{"formula": "a-InGaZnO4 (low density, 5.24 g/cc)", "case": "Zn atom (with a share of the trapped electrons; neighbours O at 1.91 and 1.97 Å; nearest metal In at 2.63 Å; 1.79 Å from the defect) at an O vacancy (charge 0; the missing O was bonded to 1 In and 3 Zn; nearest metals Zn at 1.8 Å, In at 1.9 Å, Zn at 2.3 Å and Zn at 2.7 Å)", "xc": "HSE06 on r2SCAN geometries", "remark": "such values missed their lab check; a learned potential made the glass", "C_Q(⁶⁷Zn) [MHz]": 41.8, "electric-field-gradient (EFG) asymmetry η": 0.40}
{"formula": "Si(nPr)(OMe)3 adsorbed on α-cristobalite SiO2(101) with 4.9 single silanols per nm²", "case": "coverage 0.61 per nm², intact", "xc": "r2SCAN+rVV10", "remark": "this method missed its lab check", "ΔE_ads (negative means binding) [eV]": -1.14}